## VZnGa (space group P4/nmm)
DFT (r2SCAN) results
ΔE_f: -0.11 eV atom⁻¹

## CuAsTe (space group C2/m)
DFT (r2SCAN) results
average partial charge on copper by Bader partitioning: 0.23 e
average partial charge on arsenic by Bader partitioning: -0.06 e
average partial charge on tellurium by Bader partitioning: -0.17 e

## K3IrF6 (space group P21/c)
DFT (r2SCAN) results
hull distance: 13 meV per atom
cohesive energy (E_coh): 4.01 eV atom⁻¹
mass density: 4.17 g/cm3
E_form (SOC): -2.527 eV atom⁻¹

## CoPt9Al2 (space group P4/mmm)
DFT (r2SCAN) results
local magnetic moment on Co: 2.39 μB

## At2Br (space group C2)
r2SCAN+rVV10 shifted to the HSE06 gap results
real part of the refractive index at 589 nm with the electric field 3° off the a axis: 2.57
n_b(589 nm): 4.31
589 nm index of refraction with vibration direction nearly normal to (001): 6.29

## Ca5In2Ge (space group I4/mcm)
DFT (r2SCAN) results
cell volume per atom: 31.0 Å³ per atom

## YbCr4Al8 (space group I4/mmm)
DFT (r2SCAN) results
net magnetization: 0.00 μB per atom

## VWMo (space group Cm)
DFT (r2SCAN) results
interband imaginary permittivity ε″ at 3 eV: 21
interband imaginary permittivity ε″ at 5 eV: 21

## ScIr2Ga (space group P4/mmm), Mössbauer hyperfine parameters of 193Ir
DFT (r2SCAN) results
Ir IS vs. Ir metal: -0.18 mm/s

## NpPd2Au3 (space group Imm2)
DFT (r2SCAN) results
average partial charge on neptunium by Bader partitioning: 1.70 e
average partial charge on palladium by Bader partitioning: -0.25 e
average partial charge on gold by Bader partitioning: -0.40 e

## ZnGa3 (space group Cmmm)
DFT (r2SCAN) results
stiffness coefficient c11: 73.0 GPa
stiffness coefficient c12: 58.1 GPa
stiffness coefficient c13: 62.4 GPa
stiffness coefficient c22: 71.4 GPa
stiffness coefficient c23: 57.2 GPa
stiffness coefficient c33: 76.0 GPa

## LaPd6Sb4 (space group P-6m2)
DFT (r2SCAN) results
average partial charge on lanthanum by Bader partitioning: 1.54 e
average partial charge on palladium by Bader partitioning: -0.37 e
average partial charge on antimony by Bader partitioning: 0.17 e